| crystal | symmetry | system | functional | remark | result | observed |
|---|---|---|---|---|---|---|
| NbSnS2 | P6_3/mmc | Ga atom occupying a Sn lattice site, substituted fraction x = 1/8 | revTPSS | - | density of states within about 0.4 eV of the Fermi energy 0.349 states/eV per atom | - |
| GeSi3C3Sn | P3m1 | In atom occupying a Ge lattice site, substituted fraction x = 1/4 | DFT-r2SCAN | - | density of states within about 0.4 eV of the Fermi energy 0.149 states/eV per atom | - |
| rock-salt LaSb | - | neutral H interstitial, calculated in a cell of 32 atoms | DFT-PBEsol | - | density of states within about 0.4 eV of the Fermi energy 0.226 states/eV per atom | - |
| CV2 | P-3m1 | neutral H interstitial, under +2.25% of biaxial strain in the (0001) plane, 27-atom cell | DFT-PBEsol | - | density of states within about 0.4 eV of the Fermi energy 0.608 states/eV per atom | - |
| Ti2TaNbRu4 | P4/mmm | - | RPBE | - | density of states within about 0.4 eV of the Fermi energy 0.828 states/eV per atom | - |
| Ti5NbC3N3 | Cm | Se atom occupying a N lattice site (next to 2 Nb and 4 Ti), 11.1% Se-doped | optB88-vdW | - | density of states within about 0.4 eV of the Fermi energy 0.359 states/eV per atom | - |
| Pd2GeSi | P2_1/m | Zn atom occupying a Si lattice site, 12.5% Zn-doped | DFT-PBEsol | - | density of states within about 0.4 eV of the Fermi energy 0.259 states/eV per atom | - |
| Fe3O4 | I41/amd | - | DFT-PBEsol | not the ground state | density of states within about 0.4 eV of the Fermi energy 0.872 states/eV per atom; electron spin polarization in an energy window around E_F -92.62 %; largest single-site spin moment (m_max) 3.358 μB | Fe3O4 (Fd-3m): ordered moment = 3.82 μB (single crystal, for Fe, 298 K, A (tetrahedral) site, 1.2% Ti, room temperature uncertain) |
| Cu2Al3 | P-3m1 | Sn atom occupying an Al lattice site (11-fold site), 16.7% Sn-doped | RPBE | - | density of states within about 0.4 eV of the Fermi energy 0.335 states/eV per atom | - |
| PtCuSn2 | P-6m2 | neutral Sn vacancy (next to 6 Pt), calculated in a cell of 32 atoms | DFT-PBEsol | - | density of states within about 0.4 eV of the Fermi energy 0.406 states/eV per atom | - |
| HfTi7Si8 | Pm | neutral Si vacancy (site 1 of 8), calculated in a cell of 32 atoms | DFT-r2SCAN | - | density of states within about 0.4 eV of the Fermi energy 0.487 states/eV per atom | - |
| Al3S4 | Fd-3m | neutral Al vacancy (4-fold site), 56-atom cell | DFT-PBEsol | - | density of states within about 0.4 eV of the Fermi energy 0.158 states/eV per atom | - |